Calculated properties

pristine W(110), full inhibitor layer of 1,2,4-triazole (bound by triazole → C2H3N3*), supercell area 1.48 nm², surface density 2.7 molecules per nm² by r2SCAN+rVV10 (remark: sensitive to the site) => Φ 3.46 eV
CHC adsorbate layer on the Al-terminated (110) surface of γ-TiAl, A = 1.37 nm² by rev-vdW-DF2 => surface work function at 0.7 adsorbates/nm² 4.16 eV, average Bader charge per adsorbate at a coverage of 0.7 nm⁻² -2.66 e, surface work function at 2.9 adsorbates/nm² 3.88 eV, average Bader charge per adsorbate at a coverage of 2.9 nm⁻² -2.70 e, surface work function at 4.4 adsorbates/nm² 3.75 eV, average Bader charge per adsorbate at a coverage of 4.4 nm⁻² -2.69 e